First-principles data

[r2SCAN] near-interfacial V_O in an amorphous Al2O3/SiO2 bilayer, both layers amorphous, d_int = 2.1 Å (in a-Al2O3, from interface #1) (remark: one site in one model; a metastable level in HSE06; an unsure charge correction; a lower structure may be missing; the same calculation in HSE06 missed its lab check): transition level above valence band of amorphous Al2O3 (+2/+1) = 3.42 eV
[rev-vdW-DF2] C* on Ru(0001) with 11.8 pre-adsorbed O* per nm², surface cell area 1.02 nm²: net Bader charge on the adsorbate = -0.44 e, work function change on adsorption = 0.14 eV, highest harmonic wavenumber of the adsorbate = 622 cm-1
[PBEsol] anatase polymorph of TiO2 with 1 Al and 1 Sb incorporated substitutionally at Ti sites for every 8 formula units, lowest-energy configuration found, relaxed to zero stress, space group P-42m (remark: not checked against measurements): lowest zone-center optical phonon (24-atom cell, no LO-TO splitting) = 70 cm-1, highest zone-center optical phonon (24-atom cell, no LO-TO splitting) = 811 cm-1
[r2SCAN+rVV10] one Pb atom on free-standing graphene with a four-atom vacancy (one C plus its three nearest neighbours removed) whose 6 rim atoms each carry one H, transition-state structure for through-plane migration across the sheet: distance from the sheet's mid-plane = 0.33 Å, Bader charge of Pb = 0.90 e, Hirshfeld moment of Pb = 0.00 μB, net spin moment = 0 μB, shortest Pb-C distance = 2.32 Å, deformation energy of the sheet = 2.87 eV